Computed values

Within DFT-PBEsol, Ir2Au5 (C2/m) is found to have a formation energy of 0.32 eV/atom.

Ti8LiPtCu2 (C2/m) was studied in MACE-MPA-0 (machine-learned potential), where its formation energy equals -0.20 eV/atom.

NbSnSSe3 (P3m1, no. 156) was studied in DFT-PBEsol (remark: doubtful: it includes the strain energy of another functional's geometry), where its formation energy equals -0.44 eV/atom.

Within r2SCAN+D3(BJ), Hf2SnSe6 (P-3m1, no. 164) is found to have a formation energy of -1.18 eV/atom.

Within DFT-r2SCAN, ZrNbNiSi3 (Amm2, no. 38) is found to have a formation energy of -0.49 eV/atom.

Ti2CuPb (P4/mmm, no. 123) was studied in DFT-HSE06, where its formation energy equals -0.04 eV/atom.

CdAt2 (P42/nmc, no. 137) was studied in optB86b-vdW, where its formation energy equals -0.59 eV/atom.

Within DFT-HSE06, PtAu2 (I4/mmm, no. 139) (remark: doubtful: it includes the strain energy of another functional's geometry) is found to have a formation energy of 0.02 eV/atom.

YSc3C2Te2 (P3m1, no. 156) was studied in DFT-PBEsol, where its formation energy equals -0.91 eV/atom.

W2Co (Cmmm, no. 65) was studied in DFT-HSE06, where its formation energy equals 0.55 eV/atom.

Cd8S7O (P3m1, no. 156) was studied in WC, where its formation energy equals -0.69 eV/atom.

LaAgOS (Cmme, no. 67) was studied in DFT-HSE06, where its formation energy equals -2.13 eV/atom.

Within LDA+SOC, La2PdGe (Amm2, no. 38) (remark: doubtful: it includes the strain energy of another functional's geometry) is found to have a formation energy of -0.77 eV/atom.

Within rVV10, HfZr2S3Se3 (P3m1, no. 156) is found to have a formation energy of -1.50 eV/atom.

Li2ZrO3 (Cmmm, no. 65) was studied in DFT-HSE06, where its formation energy equals -2.89 eV/atom. When Li2ZrO3 (C2/c) is measured, the formation enthalpy is -1762.3 kJ/mol (298 K).

Within DFT-PBEsol, Na2Cu2SnTe4 (C2/m, no. 12) is found to have a formation energy of -0.38 eV/atom.

Within DFT-PBEsol, MgBePH (P3m1, no. 156) is found to have a formation energy of -0.35 eV/atom.

Within SevenNet-l3i5 (machine-learned potential), Hg3Te2I2 (I213, no. 199) is found to have a formation energy of -0.31 eV/atom.

Within SevenNet-l3i5 (machine-learned potential), CaLa2GeO (P4/mmm) is found to have a formation energy of -1.52 eV/atom.

Sc2AgGa3 (P3m1, no. 156) was studied in PET-OMat-S (machine-learned potential), where its formation energy equals -0.51 eV/atom.

NaLiSeO4 (I-4, no. 82) was studied in DFT-PBEsol, where its formation energy equals -1.45 eV/atom.

Within MS0, InGaAl2Sb4 (P-42m) is found to have a formation energy of -0.19 eV/atom.

Within SG4, AuAlS2 (R-3m, no. 166) is found to have a formation energy of -0.68 eV/atom.

Within DFT-PBEsol, PdAgC4N4 (Cmcm) (remark: doubtful: it includes the strain energy of another functional's geometry) is found to have a formation energy of 0.62 eV/atom.

Within DFT-HSE06, B2Al4AsSb5 (P3m1, no. 156) is found to have a formation energy of 0.03 eV/atom.

Within DFT-r2SCAN, Mg5InAl (P4/mmm, no. 123) is found to have a formation energy of 0.03 eV/atom.

Mo2RuNi (Cmmm, no. 65) was studied in DFT-r2SCAN, where its formation energy equals 0.05 eV/atom.

PbCd2S3 (Imm2, no. 44) was studied in TPSS (remark: doubtful: it includes the strain energy of another functional's geometry), where its formation energy equals -0.50 eV/atom.

HfTiCN (P2/m) was studied in DFT-r2SCAN, where its formation energy equals -1.52 eV/atom.

ZrPd5 (Cmmm, no. 65) was studied in DFT-PBEsol, where its formation energy equals -0.61 eV/atom.

Mo2CuB2 (Immm, no. 71) was studied in DFT-r2SCAN, where its formation energy equals -0.29 eV/atom.

TiFeNiSi2 (I-4m2) was studied in DFT (LDA) (remark: doubtful: it includes the strain energy of another functional's geometry), where its formation energy equals -0.63 eV/atom.